Crystal  Space group  System  lab value  Functional  Remark  Result
Pd$_2$TiO$_6$  P-31m  -  -  DFT (PBEsol)  doubtful  mean high-frequency relative permittivity 15.03; long-wavelength index of refraction (isotropic average) 3.877
Ag$_2$CaSiTe$_4$  I-42m  -  -  DFT (PBEsol)  doubtful  mean high-frequency relative permittivity 8.839; long-wavelength index of refraction (isotropic average) 2.973
VLiNaKSe$_4$  I-4  -  -  r2SCAN+D3(BJ)  doubtful  mean high-frequency relative permittivity 5.476; long-wavelength index of refraction (isotropic average) 2.340
rh-In$_2$O$_3$  -  (11-20)-plane biaxial strain: +1.5%  unstrained In2O3 (Ia-3): electronic permittivity 4.08 (single crystal), refractive index 1.95 (at 1250 nm)  HLE16  -  mean high-frequency relative permittivity 3.986; long-wavelength index of refraction (isotropic average) 1.996
Cd4Mg2Se5Te  Cm  -  -  DFT (PBEsol)  doubtful  mean high-frequency relative permittivity 6.653; long-wavelength index of refraction (isotropic average) 2.579
W2O2I3Br5  P1  -  -  DFT (r2SCAN)  doubtful  mean high-frequency relative permittivity 9.120; long-wavelength index of refraction (isotropic average) 3.020
BiSb3O2Se4  Cm  -  -  DFT (r2SCAN)  doubtful  mean high-frequency relative permittivity 14.31; long-wavelength index of refraction (isotropic average) 3.784
Ag$_2$RbKCs$_2$P$_2$  Pm  -  -  DFT (r2SCAN)  -  mean high-frequency relative permittivity 5.925; long-wavelength index of refraction (isotropic average) 2.434
PdSrO$_3$  C2/m  -  -  r2SCAN+D3(BJ)  -  mean high-frequency relative permittivity 5.473; long-wavelength index of refraction (isotropic average) 2.339
Cs2SnCl4IBr  I4mm  -  -  DFT (PBEsol)  -  mean high-frequency relative permittivity 3.386; long-wavelength index of refraction (isotropic average) 1.840
Cs5AuS2Se  P4/mmm  -  -  DFT (r2SCAN)  -  mean high-frequency relative permittivity 3.112; long-wavelength index of refraction (isotropic average) 1.764
YCdRbBr$_5$Cl  P1  -  -  DFT (PBEsol)  -  mean high-frequency relative permittivity 3.116; long-wavelength index of refraction (isotropic average) 1.765
Au$_3$Li$_2$NaC$_6$  R32  -  -  DFT (PBEsol)  -  mean high-frequency relative permittivity 5.457; long-wavelength index of refraction (isotropic average) 2.336
ZrAg$_3$NaS$_4$  P-43m  -  -  AK13  -  mean high-frequency relative permittivity 4.175; long-wavelength index of refraction (isotropic average) 2.043; linear birefringence (e-ray index minus o-ray index) 0.000
Zn$_2$Mg$_2$S$_3$Se  P3m1  under uniaxial strain of +1% in the [11-20] direction  -  r2SCAN+D4  -  mean high-frequency relative permittivity 4.736; long-wavelength index of refraction (isotropic average) 2.176
InBa$_2$O$_3$Br  P4/nmm  -  -  GAM  -  mean high-frequency relative permittivity 4.130; long-wavelength index of refraction (isotropic average) 2.032